compound	space group	system	theory	surface energy per unit area [J/m²]
orthorhombic Sc4As3Se	Cmmm	(201) face	r2SCAN	0.7